Calculated properties

r2SCAN run on Al3Sc (Pm-3m, no. 221), vacancy-assisted niobium migration, Al-site substitutional–vacancy pair, vacancy also on the Al site finished: Bader charge on Nb at the saddle point = -0.57 e, Nb magnetic moment at the saddle point = 0.48 Bohr magnetons, relaxation volume ΔV_rel at the transition state = 1.9 Å³, shortest Nb-Al interatomic distance at the saddle point = 2.62 Å, shortest Nb-Sc interatomic distance at the saddle point = 2.73 Å
r2SCAN run on NbC (Fm-3m, no. 225) finished: Bader charge of Nb (on the site beside 6 C) = 1.83 e, Bader charge of C (on the site beside 6 Nb) = -1.83 e